Computed values

Calculations on Th2Pd (space group I4/mcm) with r2SCAN meta-GGA yield a density ρ of 11.86 g cm⁻³, an atomization energy per atom of 5.84 eV/atom and a density of states at the Fermi level of 0.97 per eV per atom.
With r2SCAN+rVV10, we obtain for Cs2Hg3Te4 (space group P42/mcm) a formation energy of -0.59 eV/atom.